{"compound": "cobalt manganese nitride (CoMn5N4)", "space_group": "P4/mmm, #123", "method": "r²SCAN", "magnetization M [μB per atom]": 0.20}
{"compound": "CsSrInSe3", "space_group": "Cmcm", "method": "GGA-PBE", "magnetization M [μB per atom]": 0.00}
{"compound": "Dy2RhAg", "space_group": "Fm-3m", "method": "r²SCAN", "remark": "4f moments left out", "magnetization M [μB per atom]": 0.00}
{"compound": "Sb2(SO4)3 (antimonous sulfate)", "space_group": "C2, #5", "method": "r²SCAN+rVV10", "magnetization M [μB per atom]": 0.00}
{"compound": "PbI2 (plumbous iodide)", "space_group": "P63/mmc, #194", "method": "r²SCAN+rVV10", "magnetization M [μB per atom]": 0.00}
{"compound": "Zr5RuSn2 intermetallic", "space_group": "I4/mcm, #140", "method": "r²SCAN", "remark": "the magnetic order is undecided", "magnetization M [μB per atom]": 0.12}
{"compound": "Be2La4Sb5As3", "space_group": "Pmm2, #25", "method": "r²SCAN+rVV10", "magnetization M [μB per atom]": 0.00}
{"compound": "barium holmium aluminum oxide (Ba12Ho7AlO24)", "space_group": "P-1, #2", "method": "HSE", "remark": "4f moments left out", "magnetization M [μB per atom]": 0.00}
{"compound": "HfS2Br2", "space_group": "C2/m, #12", "method": "r²SCAN+rVV10", "magnetization M [μB per atom]": 0.00}
{"compound": "GeNBr", "space_group": "Cm, #8", "method": "r²SCAN+rVV10", "magnetization M [μB per atom]": 0.00}
{"compound": "cesium cobalt fluoride (CsCoF4)", "space_group": "P-62m, #189", "method": "r²SCAN+U", "magnetization M [μB per atom]": 0.00}
{"compound": "Li2H2SeS", "space_group": "Pma2", "method": "r²SCAN+rVV10", "magnetization M [μB per atom]": 0.00}